monoclinic RbK3Cd2Sn2 (Pm) / DFT-r2SCAN / mean Bader charge (Rb): 0.70 e / mean Bader charge (K): 0.74 e / mean Bader charge (Cd): -0.31 e / mean Bader charge (Sn): -1.14 e
Zn3PCl3 (Pm) / r2SCAN+rVV10 / electrons per atom (filled shells, Zn 3d): 10 / band centre from the valence band top (filled shells, Zn 3d): -6.81 eV / electrons per atom (filled shells, P 3p): 4.7 / band centre from the valence band top (filled shells, P 3p): -2.13 eV / electrons per atom (filled shells, Cl 3p): 5.7 / band centre from the valence band top (filled shells, Cl 3p): -4.06 eV